Simulation summary

Formula & Symmetry & Case & Theory & Remark & Result \\
\hline
ordered Ga0.125Al0.875 & Cmmm, no. 65 & -3% uniaxial strain along [010], other dimensions held & DFT (PBEsol) & doubtful: the k-mesh, or the interpolation on it, may be too coarse & average distance from each atom to its closest neighbor 2.747 Å; shortest bond length from Al to its first coordination sphere 2.740 Å; maximum first-shell bond length around aluminum 2.868 Å \\
2H-Si0.5Ge0.5 & - & +2.4% biaxial strain in the (10-10) plane & GFN1-xTB (tight binding) & - & lowest zone-center optical phonon frequency (negative if imaginary) 66.74 1/cm \\